crystal, case, theory, remark, result
amorphous InGaO_x (In/Ga = 3/1), nearest metal to an H on metal at an O vacancy holding one H (charge -1; with two electrons trapped on metals), r²SCAN, "such values missed their lab check, which had only other elements; a learned potential made the glass; most sites may ionize in a larger cell; some sites aren't minima in HSE06; most sites are probably less stable than at charge +1", size of the quadrupole coupling C_Q of ¹¹⁵In (mean over 7 sites where that is In) 298 MHz; size of the quadrupole coupling C_Q of ¹¹⁵In (lowest of 7 sites where that is In) 77 MHz; size of the quadrupole coupling C_Q of ¹¹⁵In (highest of 7 sites where that is In) 600 MHz; scatter (1σ) of the size of the quadrupole coupling C_Q of ¹¹⁵In (over 7 sites where that is In) 167 MHz; size of the quadrupole coupling C_Q of ¹¹⁵In (mean over the 3 sites where it's bonded to 4 O and 1 H) 311 MHz; size of the quadrupole coupling C_Q of ¹¹⁵In (mean over the 4 sites where it's bonded to 5 O and 1 H) 288 MHz
amorphous oxide with a metal composition of In:Ga:Zn = 4:1:1, metal atom (of those within 4 Å) whose 1s level changes most at an O vacancy (charge +2), r²SCAN, "such values missed their lab check, which had only other elements; a learned potential made the glass; most sites include a lasting rearrangement of the glass", size of the quadrupole coupling C_Q of ¹¹⁵In (mean over 22 sites where that is In) 241 MHz; size of the quadrupole coupling C_Q of ¹¹⁵In (lowest of 22 sites where that is In) 93 MHz; size of the quadrupole coupling C_Q of ¹¹⁵In (highest of 22 sites where that is In) 386 MHz; scatter (1σ) of the size of the quadrupole coupling C_Q of ¹¹⁵In (over 22 sites where that is In) 78 MHz
amorphous oxide with a metal composition of In:Ga:Zn = 2:1:3, nearest metal to an H on metal at an O vacancy holding one H (charge +1), r²SCAN, "such values missed their lab check, which had only other elements; a learned potential made the glass; some sites include a lasting rearrangement of the glass", size of the quadrupole coupling C_Q of ¹¹⁵In (mean over 7 sites where that is In) 221 MHz; size of the quadrupole coupling C_Q of ¹¹⁵In (lowest of 7 sites where that is In) 104 MHz; size of the quadrupole coupling C_Q of ¹¹⁵In (highest of 7 sites where that is In) 414 MHz; scatter (1σ) of the size of the quadrupole coupling C_Q of ¹¹⁵In (over 7 sites where that is In) 100 MHz; size of the quadrupole coupling C_Q of ¹¹⁵In (mean over the 4 sites where it's bonded to 4 O and 1 H) 281 MHz; size of the quadrupole coupling C_Q of ¹¹⁵In (mean over the 3 sites where it's bonded to 5 O and 1 H) 142 MHz
amorphous oxide with a metal composition of In:Ga:Zn = 1:2:1, nearest metal to an H on metal at an O vacancy holding one H (charge -1; with two electrons trapped on metals), HSE06 on r2SCAN geometries, "such values missed their lab check, which had only other elements; a learned potential made the glass; some sites may ionize in a larger cell; most sites are probably less stable than at charge +1", size of the quadrupole coupling C_Q of ¹¹⁵In (mean over 4 sites where that is In) 333 MHz; size of the quadrupole coupling C_Q of ¹¹⁵In (lowest of 4 sites where that is In) 196 MHz; size of the quadrupole coupling C_Q of ¹¹⁵In (highest of 4 sites where that is In) 434 MHz; scatter (1σ) of the size of the quadrupole coupling C_Q of ¹¹⁵In (over 4 sites where that is In) 100 MHz
amorphous In-Zn oxide (In:Zn = 1:1), metal with a share of the trapped electrons at an O vacancy holding one H (charge -1; with two electrons trapped on metals), HSE06 on r2SCAN geometries, "such values missed their lab check, which had only other elements; a learned potential made the glass; most sites may ionize in a larger cell; some sites aren't minima in HSE06; most sites are probably less stable than at charge +1", size of the quadrupole coupling C_Q of ¹¹⁵In (mean over 20 sites where that is In) 282 MHz; size of the quadrupole coupling C_Q of ¹¹⁵In (lowest of 20 sites where that is In) 60 MHz; size of the quadrupole coupling C_Q of ¹¹⁵In (highest of 20 sites where that is In) 552 MHz; scatter (1σ) of the size of the quadrupole coupling C_Q of ¹¹⁵In (over 20 sites where that is In) 125 MHz; size of the quadrupole coupling C_Q of ¹¹⁵In (mean over the 10 sites where it's bonded to 4 O) 275 MHz; size of the quadrupole coupling C_Q of ¹¹⁵In (mean over the 4 sites where it's bonded to 5 O) 184 MHz
InGaZnO₄ in a low-density amorphous state at 5.24 g/cm³, metal with a share of the trapped electrons at an O vacancy holding one H (charge -1; with two electrons trapped on metals), LAK on r2SCAN geometries, "such values missed their lab check, which had only other elements; a learned potential made the glass; some sites may ionize in a larger cell; some sites include a lasting rearrangement of the glass; most sites are probably less stable than at charge +1", size of the quadrupole coupling C_Q of ¹¹⁵In (mean over 28 sites where that is In) 299 MHz; size of the quadrupole coupling C_Q of ¹¹⁵In (lowest of 28 sites where that is In) 138 MHz; size of the quadrupole coupling C_Q of ¹¹⁵In (highest of 28 sites where that is In) 537 MHz; scatter (1σ) of the size of the quadrupole coupling C_Q of ¹¹⁵In (over 28 sites where that is In) 94 MHz; size of the quadrupole coupling C_Q of ¹¹⁵In (mean over the 12 sites where it's bonded to 4 O) 320 MHz
amorphous oxide with a metal composition of In:Ga:Zn = 4:2:3, metal atom (of those within 4 Å) whose 1s level changes most at interstitial H (charge +1), HSE06 on r2SCAN geometries, "such values missed their lab check, which had only other elements; a learned potential made the glass; some sites aren't minima in HSE06; some sites include a lasting rearrangement of the glass", size of the quadrupole coupling C_Q of ¹¹⁵In (mean over 10 sites where that is In) 207 MHz; size of the quadrupole coupling C_Q of ¹¹⁵In (lowest of 10 sites where that is In) 42 MHz; size of the quadrupole coupling C_Q of ¹¹⁵In (highest of 10 sites where that is In) 366 MHz; scatter (1σ) of the size of the quadrupole coupling C_Q of ¹¹⁵In (over 10 sites where that is In) 89 MHz; size of the quadrupole coupling C_Q of ¹¹⁵In (mean over the 6 sites where it's bonded to 5 O) 211 MHz
amorphous oxide with a metal composition of In:Ga:Zn = 2:1:2, metal with a share of the trapped electrons at an O vacancy holding one H (charge -1; with two electrons trapped on metals), HSE06 on r2SCAN geometries, "such values missed their lab check, which had only other elements; a learned potential made the glass; most sites may ionize in a larger cell; some sites aren't minima in HSE06; some sites include a lasting rearrangement of the glass; most sites are probably less stable than at charge +1", size of the quadrupole coupling C_Q of ¹¹⁵In (mean over the 3 sites where it's bonded to 4 O and 1 H) 241 MHz; size of the quadrupole coupling C_Q of ¹¹⁵In (mean over the 5 sites where it's bonded to 5 O) 261 MHz
amorphous InZnO_x (In/Zn = 1/5), metal with a share of the trapped electrons at an O vacancy holding one H (charge -1; with two electrons trapped on metals), LAK on r2SCAN geometries, "such values missed their lab check, which had only other elements; a learned potential made the glass; most sites may ionize in a larger cell; some sites include a lasting rearrangement of the glass; most sites are probably less stable than at charge +1", size of the quadrupole coupling C_Q of ¹¹⁵In (mean over 10 sites where that is In) 297 MHz; size of the quadrupole coupling C_Q of ¹¹⁵In (lowest of 10 sites where that is In) 132 MHz; size of the quadrupole coupling C_Q of ¹¹⁵In (highest of 10 sites where that is In) 465 MHz; scatter (1σ) of the size of the quadrupole coupling C_Q of ¹¹⁵In (over 10 sites where that is In) 102 MHz